monoclinic Co2NiCu [No. 8] | DFT-LDA | formation energy: 0.11 eV per atom
monoclinic TeSe [No. 5], C2-type order, 100% pairs of dissimilar atoms | PET-MAD-S 1.6 (machine-learned potential) | formation energy: -0.02 eV per atom
tetragonal LaIrSi3 [No. 107] | r2SCAN meta-GGA (remark: doubtful: it includes the strain energy of another functional's geometry) | formation energy: -0.89 eV per atom
rhombohedral Ag2Cu3 [No. 166] | r2SCAN meta-GGA | formation energy: 0.11 eV per atom
monoclinic Sc6C5N [No. 12] | DFT-LDA | formation energy: -0.56 eV per atom
LiTaO3 [Cmcm] | DFT (PBE) (remark: doubtful: it includes the strain energy of another functional's geometry) | formation energy: -2.56 eV per atom [expt.: LiTaO3 (hexagonal, R3c): formation enthalpy -1419.2 kJ/mol (298 K)]
tetragonal NbMoCo6 [No. 123] | RPBE (remark: doubtful: it includes the strain energy of another functional's geometry) | formation energy: -0.07 eV per atom
monoclinic HfTi3Si3Ge [No. 6] | r2SCAN meta-GGA (remark: doubtful: it includes the strain energy of another functional's geometry) | formation energy: -0.76 eV per atom
rhombohedral ZrGe5N8 [No. 166] | rev-vdW-DF2 | formation energy: -0.23 eV per atom
orthorhombic HFeO2 [No. 31] | WC | formation energy: -1.30 eV per atom [expt.: HFeO2 (goethite (α), Pnma): formation enthalpy -559.3 kJ/mol (298 K)]
HfNbGe2 [R-3m] | DFT (PBEsol) (remark: doubtful: it includes the strain energy of another functional's geometry) | formation energy: -0.39 eV per atom
tetragonal Hf3Ti2N5 [No. 139] | PET-OMat-S (machine-learned potential) | formation energy: -1.79 eV per atom